SrSi2 (space group P4332) by derived from the RPA on formation and cohesion (on PBEsol's orbitals) → energy of formation of the compound per atom of strontium at the RPA level -1.11 eV